Simulation summary

formula	system	functional	remark	result
pristine Mo(110)	full inhibitor layer of octylphosphonic acid (bound by OctPO3H2 → PC8H18O3* + ½ H2), 1.54 nm² periodic slab, molecular surface concentration 5.9 nm⁻²	r2SCAN+rVV10	-	work function 2.55 eV
an adlayer of acac on Ni(111)	1.32 nm² cell, acac: acetylacetonate	rev-vdW-DF2	-	work function (0.8 per nm²) 4.61 eV; mean Bader charge per adsorbate (0.8 per nm²) -0.91 e; work function (1.5 per nm²) 4.12 eV; mean Bader charge per adsorbate (1.5 per nm²) -0.95 e; work function (2.3 per nm²) 3.90 eV; mean Bader charge per adsorbate (2.3 per nm²) -0.91 e
pseudomorphic palladium on molybdenum (100)	3 ML coverage	r2SCAN+rVV10	the slab's magnetism may be an artefact	work function 4.78 eV; shortest distance from the first layer to substrate Mo 2.66 Å; Bader charge per atom of the first layer -0.41 e; magnitude of the top layer's Hirshfeld spin moment per atom 0.01 μB; top layer's d-band centre relative to the Fermi level -1.56 eV
layer of B adatoms on the (211) surface of Ir	in-plane cell area 1.09 nm²	rev-vdW-DF2	the surface itself rearranges; lies above a mixture of thinner and denser layers in rev-vdW-DF2	work function (14.6 per nm²) 5.75 eV; mean Bader charge per adsorbate (14.6 per nm²) 0.16 e; work function (16.4 per nm²) 5.52 eV; mean Bader charge per adsorbate (16.4 per nm²) 0.13 e; work function (21.9 per nm²) 5.23 eV; mean Bader charge per adsorbate (21.9 per nm²) 0.09 e